threefold-coordinated O adjacent to Sn and Ti in HfO2 at Δμ(O) = −3 eV by VASP (PBEsol, Makov-Payne) → thermal ionisation energy of the first trapped electron 0.763 eV, optical trap depth E_opt for the first electron 1.36 eV, correlation energy (U) 0.0122 eV, E_binding -0.0128 eV
GaAs, doped with 10^20.7 cm⁻³ Zn, grown at 900 °C with anion share 0.9 by VASP (PBEsol) → log10 of the hole concentration in cm⁻³ 20.70, log₁₀ solid solubility (cm⁻³) 20.82, dopant supersaturation -0.0878 eV